vdW-DF3-opt1 gives Rh substituting for W in delta-WN (space group P-6m2) (1 in 18) a density of states within about 0.4 eV of the Fermi energy of 0.448 states/eV per atom.
vdW-DF-C09 predicts that the (100) surface of MoRuAl4 (space group Cmmm) (4.5 Å film) has a density of states within about 0.2 eV of the Fermi energy of 0.932 states/eV per atom.
DFT (LDA) predicts that a Re-for-Zn substitution (site 3 of 5) in S1 Zn1 (space group #8) (1 in every 15 substituted) (remark: doubtful: the moment doesn't fit the electron count, so bands are partly filled on this k-mesh) has a total spin magnetic moment of the cell of 0.607 μ_B and a highest spin moment of any atom of 0.329 μ_B.
DFT-r2SCAN predicts that a two-dimensional crystal of Cr1 Mn1 Se4 (space group #10) (1-layer-thick film) (remark: doubtful: it includes the strain energy of another functional's geometry) has a formation energy of -0.65 eV atom⁻¹.